Calculated properties

We ran binary-encounter-Bethe (BEB) theory on Hartree-Fock orbitals with an ωB97M-V threshold on gaseous OsBr4 (name: osmium tetrabromide) (remark: not checked against measurements; Hartree-Fock's electronic state may differ from DFT's; a ground state's spin is unsure) and found that its Maxwellian electron-impact ionization rate coefficient at Te = 2 eV is 6.9e-16 m³/s, its Maxwellian electron-impact ionization rate coefficient at Te = 3 eV is 5.2e-15 m³/s, its Maxwellian electron-impact ionization rate coefficient at Te = 5 eV is 3.2e-14 m³/s and its Maxwellian electron-impact ionization rate coefficient at Te = 10 eV is 1.5e-13 m³/s.
We ran transition-state theory on r²SCAN+rVV10 on tetrakis(dimethylamido)hafnium adsorbed on a full inhibitor layer of (dimethylamino)trimethylsilane (bound by SiMe3(NMe2) → SiC5H14N* + ½ H2; 2.0 per nm²), less one molecule per cell, on clean Co(0001) (1.47 nm² cell) (remark: not checked against measurements; with estimated vibrations) and found that its activation energy of non-dissociative desorption at 250 °C (Arrhenius) is 1.04 eV, its log10 of the pre-exponential factor for molecular desorption in s⁻¹ at 250 °C is 19.1, its log10 of the molecular desorption rate constant in s⁻¹ at 150 °C is 6.7, its log10 of the molecular desorption rate constant in s⁻¹ at 250 °C is 9.1 and its log10 of the molecular desorption rate constant in s⁻¹ at 350 °C is 10.6.
When the gas-phase reaction InMe3 + NH3 → InMe2(NH2) + CH4 is calculated with transition-state theory on r²SCAN-D4//PBE0-D3(BJ) (remark: not checked against measurements; the barrier from the reactants' complex may be much higher), the log10(k_obs/s⁻¹) under pseudo-first-order conditions, 100 Pa co-reactant, 200 °C is -3.3, the log10(k_obs/s⁻¹) under pseudo-first-order conditions, 100 Pa co-reactant, 300 °C is -2.2 and the log10(k_obs/s⁻¹) under pseudo-first-order conditions, 100 Pa co-reactant, 400 °C is -1.4.
We ran HSE06 ΔSCF on r²SCAN+rVV10 geometries on a C atom (bonded to 3 H and C; the lower in binding energy of 2 such; one of 3 alike) of gaseous (tert-butylimido)tris(diethylamido)niobium (Nb(NtBu)(NEt2)3) (isolated molecule) (remark: its lab check passed, but lacked some of these elements) and found that its C 1s BE (vs. E_vac, one-point calibration to experiment) is 289.77 eV and its C 1s binding energy shift relative to C bonded to 4 H in gas-phase CH4 is -1.07 eV.
We ran scalar-relativistic Hartree-Fock on an isolated Sn⁰–Au⁰ atom pair (lowest electronic state found, classical scattering by the repulsive part of the potential, by centre-of-mass energy) (remark: not checked against measurements) and found that its σMT(E = 100 eV) is 5.82 Å², its σMT(E = 300 eV) is 3.85 Å², its σMT(E = 1000 eV) is 2.21 Å² and its σMT(E = 3000 eV) is 1.24 Å².
We ran DFT (PBEsol) on the band of the Si-O stretch of OH bonded to Si (mixed with the bend of OH bonded to Si; motion of the slab's own bonds; the lower in wavenumber of 2 such; one mode per cell) at the reacting site after the step Hf-O-H* + ZrCl4 → Hf-O-ZrCl3* + HCl (earlier: HfCl4 binds at O-H and loses Cl as HCl, then H2O replaces the grafted group's Cl with OH, releasing HCl (three times)) on SiO2(101) (α-cristobalite, 4.9 single silanols/nm²) (1.6 nm² cell) (remark: the product may have lower forms) and found that its mean length of the bonds involved in the stretch is 1.632 Å.
When a slab model of the tetragonal HfO2 (100) surface (P42/nmc, free-standing, 8 cation layers) (indexed on a 3.6 × 3.6 × 5.2 Å cell, with 1 HF taken up on each face per 37 Å² cell) is calculated with r²SCAN+rVV10 (remark: not checked against measurements; it may have no barrier to the lower form; only metastable), the cation interlayer distance d_1,2, counted from the surface and averaged over the two sides of the slab is 1.449 Å, the cation interlayer distance d_2,3, counted from the surface and averaged over the two sides of the slab is 2.026 Å, the cation interlayer distance d_3,4, counted from the surface and averaged over the two sides of the slab is 1.640 Å and the cation interlayer distance d_4,5, counted from the surface and averaged over the two sides of the slab is 1.921 Å.
We ran HSE06 (partly with r²SCAN force constants) + T-matrix and Boltzmann transport on a substitutional Ca impurity at the Sn site (CaSn) in cassiterite (tin dioxide) (charge -2, no free-carrier scattering, 1e20 defects/cm³, averaged over directions) (remark: the same calculation in r2SCAN missed its lab check on dopants that give free carriers; the defect's scattering is probably a little low) and found that its phononic thermal conductivity kph at 200 K is 58.9 W/mK, its phononic thermal conductivity kph at 400 K is 28.5 W/mK and its phononic thermal conductivity kph at 600 K is 18.9 W/mK.
When an isolated Ca⁰–Ba⁰ atom pair (lowest electronic state found, spin-unrestricted) is calculated with scalar-relativistic r²SCAN, the number of unpaired electrons (nα − nβ) at r = 2 Å is 2, the number of unpaired electrons (nα − nβ) at r = 2.2 Å is 2 and the number of unpaired electrons (nα − nβ) at r = 2.4 Å is 2.
When the gas-phase reaction AlMe2(NHiPr) → AlMe2(NH2) + propene is calculated with PBE0-D3(BJ), the magnitude of the imaginary frequency at the transition state is 1215 cm⁻¹, the d(C-H) of the breaking bond in the transition state is 1.681 Å, the d(N-C) of the breaking bond in the transition state is 1.559 Å and the RTS(N-H) for bond formation is 1.164 Å.
When the gas-phase reaction Ru(dmpd)2 → Ru(CH3C(CH2)CHC(CH2)CH2) + Hdmpd (Hdmpd: 2,4-dimethyl-1,3-pentadiene, dmpd: 2,4-dimethylpentadienyl) is calculated with r²SCAN+rVV10//PBE0-D3(BJ) (remark: not checked against measurements), the heat of reaction, ΔH, at 298 K is 413.7 kJ/mol.
We ran ωB97X-D3(BJ) on gaseous GeCl2I⁺ (singlet, cation of: dichloroiodogermyl radical) and found that its Hirshfeld charge on Ge is 0.57 e, its Hirshfeld charge on each Cl atom is 0.07 e and its Hirshfeld charge on I is 0.29 e.
When a substitutional Si impurity at the As site (SiAs) in cubic boron arsenide in F-43m (charge -1, no free-carrier scattering, 1e20 defects/cm³) is calculated with r²SCAN + T-matrix and Boltzmann transport (remark: this method missed its lab check on dopants that give free carriers), the average rate of phonon scattering by defects at 1.5 THz is 0.082 ns⁻¹, the average rate of phonon scattering by defects at 2 THz is 0.25 ns⁻¹, the average rate of phonon scattering by defects at 3 THz is 1.3 ns⁻¹, the average rate of phonon scattering by defects at 4 THz is 4.9 ns⁻¹, the average rate of phonon scattering by defects at 6 THz is 36 ns⁻¹ and the average rate of phonon scattering by defects at 8 THz is 53 ns⁻¹.
We ran r²SCAN+rVV10 on the reaction Si-C + H2S → Si-SH + H-C of one molecule with one Si-C bond in a-SiCN:H with 39 at.% H (modeled as Si36N22C28H54) (lowest found in a search over such bonds) (remark: this method missed its lab check on reaction energies; the glass is a bond-switching model) and found that its net reaction energy E_rxn (reference: molecule in vacuum and empty glass matrix, negative values favorable) is -1.71 eV.
When the O⁻ + WCl4⁺ ion-pair channel of gas-phase WOCl4 under electron impact is calculated with r²SCAN-D4//ωB97X-D3(BJ) (remark: not checked against measurements), the minimum energy thermochemically required for the reaction at 0 K is 12.84 eV.
We ran RPBE on the bcc Mo(110) / 3 atomic planes of Ta-terminated rock-salt TaN(111) / hcp Ru(0001) junction (listed from the bottom up, matched at 10:9:12 surface cells, strained by up to 2.5%, each crystal's close-packed rows turned from the last one's by 0° then 29°) (remark: the same calculation in r2SCAN missed its lab check; an idealized interface) and found that its interfacial work of adhesion between TaN and the underlying Mo is 5.15 J/m^2 and its adhesion strength as work of adhesion, TaN to overlying Ru is 5.01 J/m^2.